Simulation summary

Co3PdRh (No. 65) was studied in BEEF-vdW, where its net magnetic moment equals 1.25 μB per atom.

VSeCl (C2/m) was studied in HSE06+D3(BJ) (remark: doubtful: the run may have ended in a false, metastable or unconverged electronic or spin state), where its net magnetic moment equals 0.21 μB per atom.

CoNi4Pd (No. 10) was studied in r²SCAN+rVV10 (remark: doubtful: the cells may be in different spin or electronic states, so their differences needn't come from the stated change), where its net magnetic moment equals 0.90 μB per atom.

Within DFT-HSE06, CuAgCoBr4 (I-4) (+3% uniaxial strain along [110], other dimensions held) is found to have a net magnetic moment of 0.43 μB per atom.

As2Co4GeSiY2 (No. 38) was studied in DFT-PBEsol, where its net magnetic moment equals 0.21 μB per atom.

CoCu2Pd2 (No. 156) (at 16 GPa) was studied in r²SCAN+rVV10, where its net magnetic moment equals 0.48 μB per atom.

NaNiO2 (No. 14) (+1.5% shear strain between [100] and [010]) was studied in r²SCAN+rVV10, where its net magnetic moment equals 0.25 μB per atom.

Within DFT-HSE06, TiRuAl2 (Fm-3m) (on the lattice of TiAgAl2) is found to have a net magnetic moment of 0.09 μB per atom.

Within PBEsol+SOC, Ba2CuNiO4 (No. 12) (-3% biaxial strain in the (001) plane) is found to have a net magnetic moment of 0.12 μB per atom.

Within RS-DDH, F6OsRb (No. 166) is found to have a net magnetic moment of 0.38 μB per atom.

Within DFT-HSE06, AgCo4Sn (F-43m) is found to have a net magnetic moment of 1.35 μB per atom.

Within DFT (LDA), BaF6Ir (No. 166) is found to have a net magnetic moment of 0.12 μB per atom.

Fe6Ge2Ni3Si (No. 44) was studied in DFT-HSE06, where its net magnetic moment equals 1.50 μB per atom.

Within r²SCAN+SOC, MgFePt2 (P4/mmm) (-0.5% biaxial strain in the (001) plane) is found to have a net magnetic moment of 0.93 μB per atom.

MoZn4 (Im-3m) was studied in TM, where its net magnetic moment equals 0.35 μB per atom.

Within PBEsol+SOC, FePd2Cu (P4/mmm) (+0.75% uniaxial strain along [001]) is found to have a net magnetic moment of 0.88 μB per atom.